DFT results

Formula; Space group; System; Theory; Remark; Result
1T-hafnium(IV) sulfide; P-3m1, No. 164; +3% [1-100] uniaxial strain; PBEsol on HSE06 bands+SOC; doubtful; "direction-averaged μ_e at 300 K 28.10 cm² V⁻¹ s⁻¹; electron mobility along the stress direction at 300 K 16.12 cm² V⁻¹ s⁻¹; mean electron mobility transverse to the applied stress at 300 K 34.09 cm² V⁻¹ s⁻¹; p-type carrier mobility at 300 K (orientational average) 20.59 cm² V⁻¹ s⁻¹; hole mobility parallel to the applied stress at 300 K 8.980 cm² V⁻¹ s⁻¹; 300 K mobility of holes averaged over directions perpendicular to the stress 26.40 cm² V⁻¹ s⁻¹"
lithium gallium diselenide; P-4m2, No. 115; -; PBEsol on HSE06 bands+SOC; -; "direction-averaged μ_e at 300 K 378.3 cm² V⁻¹ s⁻¹; in-plane (basal) electron mobility at 300 K 376.6 cm² V⁻¹ s⁻¹; electron mobility along the c axis at 300 K 381.7 cm² V⁻¹ s⁻¹; p-type carrier mobility at 300 K (orientational average) 40.06 cm² V⁻¹ s⁻¹; μ_h,ab (300 K) 44.42 cm² V⁻¹ s⁻¹; c-axis μ_p at 300 K 31.33 cm² V⁻¹ s⁻¹"
wurtzite MgSe; P63mc; -; PBEsol on HSE06 bands+SOC; -; "direction-averaged μ_e at 300 K 293.9 cm² V⁻¹ s⁻¹; in-plane (basal) electron mobility at 300 K 303.1 cm² V⁻¹ s⁻¹; electron mobility along the c axis at 300 K 275.5 cm² V⁻¹ s⁻¹; p-type carrier mobility at 300 K (orientational average) 17.84 cm² V⁻¹ s⁻¹; μ_h,ab (300 K) 11.85 cm² V⁻¹ s⁻¹; c-axis μ_p at 300 K 29.83 cm² V⁻¹ s⁻¹"
Al2GaP2Sb; I-4m2, No. 119; -3.6% [001] uniaxial strain; PBEsol on HSE06 bands+SOC; -; "direction-averaged μ_e at 300 K 320.8 cm² V⁻¹ s⁻¹; electron mobility along the stress direction at 300 K 62.16 cm² V⁻¹ s⁻¹; mean electron mobility transverse to the applied stress at 300 K 450.1 cm² V⁻¹ s⁻¹; p-type carrier mobility at 300 K (orientational average) 466.8 cm² V⁻¹ s⁻¹; hole mobility parallel to the applied stress at 300 K 284.8 cm² V⁻¹ s⁻¹; 300 K mobility of holes averaged over directions perpendicular to the stress 557.8 cm² V⁻¹ s⁻¹"
AlBNP; P3m1, No. 156; under 10 GPa; PBEsol on HSE06 bands+SOC; -; "direction-averaged μ_e at 300 K 401.0 cm² V⁻¹ s⁻¹; in-plane (basal) electron mobility at 300 K 342.3 cm² V⁻¹ s⁻¹; electron mobility along the c axis at 300 K 518.5 cm² V⁻¹ s⁻¹; p-type carrier mobility at 300 K (orientational average) 209.4 cm² V⁻¹ s⁻¹; μ_h,ab (300 K) 286.4 cm² V⁻¹ s⁻¹; c-axis μ_p at 300 K 55.30 cm² V⁻¹ s⁻¹"
BGa2P3; P3m1, No. 156; -2.4% [0001] uniaxial strain; PBEsol on HSE06 bands+SOC; -; "direction-averaged μ_e at 300 K 211.7 cm² V⁻¹ s⁻¹; electron mobility along the stress direction at 300 K 14.81 cm² V⁻¹ s⁻¹; mean electron mobility transverse to the applied stress at 300 K 310.1 cm² V⁻¹ s⁻¹; p-type carrier mobility at 300 K (orientational average) 476.9 cm² V⁻¹ s⁻¹; hole mobility parallel to the applied stress at 300 K 232.7 cm² V⁻¹ s⁻¹; 300 K mobility of holes averaged over directions perpendicular to the stress 598.9 cm² V⁻¹ s⁻¹"
germanium carbide; R-3m, No. 166; ε_biax = +3% in the (10-10) plane; PBEsol on HSE06 bands+SOC; -; "direction-averaged μ_e at 300 K 408.8 cm² V⁻¹ s⁻¹; average electron mobility in the strained plane at 300 K 468.9 cm² V⁻¹ s⁻¹; out-of-plane component of the electron mobility μ_n under in-plane strain (300 K) 288.4 cm² V⁻¹ s⁻¹"
MgO2Zn; P-4m2, No. 115; -; PBEsol on HSE06 bands+SOC; -; "direction-averaged μ_e at 300 K 217.3 cm² V⁻¹ s⁻¹; in-plane (basal) electron mobility at 300 K 218.9 cm² V⁻¹ s⁻¹; electron mobility along the c axis at 300 K 214.0 cm² V⁻¹ s⁻¹"